Simulation summary

1. rhombohedral SSe₃Sr₄ (space group R3̄m): r²SCAN+D3(BJ) min. optical phonon freq. at Γ (imag. as negative) 64.63 1/cm, relative permittivity εr (electronic contribution, averaged over directions) 4.627, orientationally averaged refractive index in the long-wavelength limit 2.151, signed birefringence (nε − nω) -0.002
2. WSTe (space group R3m): r²SCAN+D3(BJ) min. optical phonon freq. at Γ (imag. as negative) 20.96 1/cm